DFT results

r2SCAN predicts that Li₈SiO₆ (#185) has a mean electron effective mass of 0.66 electron masses.
r2SCAN gives CsTlIrF₆ (#149) a mean electron effective mass of 27.00 electron masses.
r2SCAN+rVV10 predicts that Bi₂SnTe₄ (#166) has a mean electron effective mass of 0.20 electron masses.
HSE06 with spin–orbit coupling predicts that PdSe (#84) has a mean electron effective mass of 0.38 electron masses.